| crystal | symmetry | system | functional | remark | result |
|---|---|---|---|---|---|
| BaSrMnSnO6 | P3m1 | - | AM05+U | - | me* 1.88 m₀ |
| Cd5HgS3Te3 | Pm | neutral missing tellurium atom (site 2 of 3), calculated in a cell of 24 atoms | DFT (PBE) | - | mean outward displacement of first-shell atoms from the defect site -0.145 angstrom; largest displacement of a host atom 0.805 angstrom |
| Mg2Zn4S3Te3 | Cm | - | DFT (PBEsol) | - | cell volume per atom 25 Å³ per atom |
| Li15Si4 | I-43d | - | rSCAN | doubtful | DOS near EF (about ±0.4 eV) 0.223 states/eV per atom |
| Mn9AgIr2N3 | P-3m1 | - | PBE+rVV10L | - | net magnetization 1.8 μB/atom |
| CsCl-type FeTi | - | neutral missing iron atom, supercell of 32 atoms, under titanium-rich conditions | r2SCAN meta-GGA | doubtful: it includes the strain energy of another functional's geometry | formation energy 1.0 eV |
| Mg2Cd2Te3Se | C2 | - | DFT (PBEsol) | - | density ρ 4.769 g/cm3; mean nearest-neighbour (NN) spacing 2.678 angstrom; lattice constant a 14.20 angstrom; unit-cell parameter b 6.345 angstrom; length of lattice vector c 6.348 angstrom; β (conventional cell) 116.5 degrees |
| Mg4ZnO5 | R-3m | indium dopant on a zinc site, sublattice concentration 1/4 | DFT (PBE) | doubtful | net μ_spin per cell 0.121 Bohr magnetons; largest local spin magnetic moment μ_spin 0.012 Bohr magnetons |
| Al4PAs2Sb | P-42m | - | DFT (PBE) | - | transverse elastic wave velocity in the polycrystal 3.288 km/s; Debye temperature from elastic wave velocities 375.0 K |
| MnP-type palladium monosilicide(100) surface | - | film thickness 8.3 Å | DFT (PBEsol) | - | WF 4.9 eV |
| ZrNbCN | R3m | neutral Zr-on-Nb antisite, 28-atom cell | DFT-LDA | - | DOS near EF (about ±0.4 eV) 0.305 states/eV per atom |
| molybdenum ditelluride | - | freestanding sheet | DFT (PBE) | - | E_vac − E_CBM 3.7 eV |
| MoSi2-type Hf2Cu(001) surface | - | film thickness 16.8 Å | r2SCAN meta-GGA | - | DOS near EF (about ±0.2 eV) 1.296 states/eV per atom |
| manganese phosphorus trisulfide | C2/m | - | HSE06 hybrid DFT | not the ground state | net magnetization 1.0 μB/atom |
| Zr2NiZnAl2(010) surface | C2/m | film thickness 5.7 Å | DFT (PBEsol) | - | DOS near EF (about ±0.2 eV) 0.836 states/eV per atom |
| Ir4SiGe3 | R3 | neutral germanium-on-silicon antisite, supercell size: 32 atoms, reference: pure elements | DFT (PBEsol) | - | formation energy 0.8 eV |